formula & symmetry & case & theory & result \\
\hline
Mn4FeNi5(110) & C2/m, monoclinic & 7.7 Å thick layer & GAM & magnetization M 2.2 μB/atom \\
RuCo2Al & - & thin film exposing the (110) face, thickness ≈ 8 Å & hybrid DFT (HSE06) & magnetization M 1.3 μB/atom \\
YScAg4(100) & Cmmm, orthorhombic & 5.1 Å thick layer & r²SCAN+rVV10 & density of states within about 0.2 eV of the Fermi energy 0.884 states/eV per atom \\
SrHfCu4Al2 & P-6m2, hexagonal & neutral Hf on the Cu site (11-fold site), supercell size: 32 atoms, reference: pure elements & SevenNet-l3i5 (machine-learned potential) & E_f 1.5 eV \\